| formula | case | theory | remark | IR intensity per cell with the field normal to the surface [km/mol] |
|---|---|---|---|---|
| hydroxylated (101) face of α-cristobalite SiO2 with 4.9 OH nm⁻² present as single silanols | band of the S-H stretch of SH bonded to Mo (one mode per cell) at the reacting site after the step O-MoCl4* + H2S → O-MoCl3(SH)* + HCl (earlier: MoCl5 binds at O-H and loses Cl as HCl), 1.6 nm² cell | rev-vdW-DF2 | not checked against measurements; the product may have lower forms | 0.0 |